Formula  Space group  System  Functional  Remark  Result
otherwise hydrogen-terminated Si(111) surface  -  band of the Si-Si stretch of SiH2 bonded to two Si (mixed with the Si-Si stretch of SiH3 bonded to Si; one mode per cell) at the reacting site after the step Si2H6(g) → Si2H5* + H* (at two neighbouring top atoms (bare Si and bare Si)), 1.2 nm² cell  PBEsol  not checked against measurements; the product may have lower forms; rough, from few k-points  IR band intensity per simulation cell (sum over both field directions parallel to the surface) 3.9 km/mol
MgO  Fm-3m  B on Mg's site next to Sc on Mg's site, charge -1, spin 1/2, about Cs symmetry, nucleus: Sc with 6 O at 2.05 to 2.41 Å and 1 B at 2.38 Å, part of the defect, 2.38 Å from the atom with the most spin  PBEsol on HSE06 geometries  -  atomic spin population (Voronoi partitioning) 0.157 electrons
TiBr4* + SiH3* → TiBr3* + SiH3Br* on Si/Ti-terminated C54-phase TiSi2(131), indexed in the a < b < c setting  -  -  harmonic transition-state theory on optB88-vdW//rev-vdW-DF2  the same calculation in rev-vdW-DF2 missed its lab check on barriers; a lower path, on which other bonds change too, may exist  log10(kf/s⁻¹) at 200 °C, per site at unit coverages 2.8; log10(kf/s⁻¹) at 300 °C, per site at unit coverages 4.6; log10(kf/s⁻¹) at 400 °C, per site at unit coverages 5.9; log10 of the reverse rate constant in s⁻¹ at 300 °C, per site at unit coverages 5.3
cubic yttrium oxide  -  oxygen vacancy adjacent to a germanium dopant on an yttrium site (V_O–Ge_Y), charge -1, on the Y site with 6 O at 2.25 to 2.33 Å, atom: O with 1 Ge at 1.91 Å and 3 Y at 2.32 to 2.36 Å, 1.9 Å from the defect  r2SCAN  -  QTAIM atomic charge of O in the ground state -1.40 e; O Bader charge variation ΔQ with respect to the perfect lattice 0.07 e